reaction Cu(hfac)2* → Cu(hfac)* + hfac* on Al-terminated θ-CuAl2(001), hfac: hexafluoroacetylacetonate by RPBE//rev-vdW-DF2 (remark: this method puts whole depositions too far uphill; the surface itself rearranges) → reaction energy for separately adsorbed reactants and products -1.08 eV
Ti(NH3)F2* → Ti(NH2)(HF)F* on N/Ti-terminated TiN(100) by optB88-vdW//rev-vdW-DF2 (remark: this method puts whole depositions too far uphill) → reaction energy for separately adsorbed reactants and products 1.41 eV
loss of one H atom from adsorbed AlH(CH3)Cl to the Al/Rh-terminated RhAl(110) surface, leaving Al(CH3)Cl* and H* by optB88-vdW//rev-vdW-DF2 (remark: this method puts whole depositions too far uphill) → reaction energy for separately adsorbed reactants and products 0.04 eV
reaction cyclo[CH2CH2CH2CH2CH2CH]* → cyclo[CH2CH2CH2CH2CHCH]* + H* on Si-terminated C49-TiSi2(021) (axes a < c < b) by rev-vdW-DF2 (remark: not checked against measurements) → reaction energy for separately adsorbed reactants and products 0.25 eV
H2_ads + O_ads -> OH_ads + H_ads on t-WSi2(112) (Si-terminated) by rev-vdW-DF2 (remark: not checked against measurements; the surface itself rearranges) → reaction energy for separately adsorbed reactants and products -0.95 eV
Cu(111) (clean surface), reaction RuO4 → RuO3* + O* at a full inhibitor layer of butylamine (bound by BuNH2 → C4H10N* + ½ H2; 6.1 per nm²), 1.48 nm² surface unit cell by rev-vdW-DF2//r²SCAN+rVV10 (remark: not checked against measurements) → ΔE_r for forming the adsorbed products from the non-interacting reactants -0.88 eV
amorphous Si3N4, surface groups: 4.3 NH2/nm² + 4.3 NH/nm², reaction MoOF4 → MoOF3* + F* at a full inhibitor layer of acetic acid (bound by AcOH + NH2* → C2H3O2* + NH3; 4.3 per nm²), less one molecule per cell,, 1.16 nm² surface unit cell by optB88-vdW//r²SCAN+rVV10 (remark: not checked against measurements; its edge-sharing tetrahedra may be unusually reactive; one patch of a glass that a learned potential made; other bonds change too; the slab has a lower form) → ΔE_r for forming the adsorbed products from the non-interacting reactants -1.57 eV
amorphous SiO2 with 4.1 OH per nm², reaction O-H* + SiH2I2 → O-SiHI2* + H2, 1.45 nm² cell by optB88-vdW//r²SCAN+rVV10 (remark: not checked against measurements; one patch of a glass that a learned potential made; the slab has a lower form) → ΔE_r for forming the adsorbed products from the non-interacting reactants -1.29 eV, energy of the separated products relative to the separated reactants -1.22 eV, E_des of the gaseous product 0.07 eV
splitting of chemisorbed SiH3I into adsorbed SiH3 and an iodine adatom on Si-terminated Mo3Si(110) by r²SCAN+rVV10//rev-vdW-DF2 (remark: not checked against measurements) → reaction energy for separately adsorbed reactants and products -0.24 eV
dissociation of SiI2N(C(CH3)(NCH3))(CH3)* into Me-amd* and SiI2* on Co/Si-terminated CoSi(100), Me-amd: N,N'-dimethylacetamidinate by optB88-vdW//rev-vdW-DF2 (remark: not checked against measurements) → reaction energy for separately adsorbed reactants and products -0.87 eV
loss of one Cl atom from adsorbed AlBrCl3 to the Al/Sc-terminated Al3Sc(111) surface, leaving AlBrCl2* and Cl* by RPBE//rev-vdW-DF2 (remark: this method puts whole depositions too far uphill) → reaction energy for separately adsorbed reactants and products -0.54 eV
ring opening of adsorbed cyclo[C(CH3)(NCH3)N(CH3)Si] to SiC(CH3)(NCH3)2* on Ir(111) by optB88-vdW//rev-vdW-DF2 (remark: not checked against measurements) → reaction energy for separately adsorbed reactants and products 2.22 eV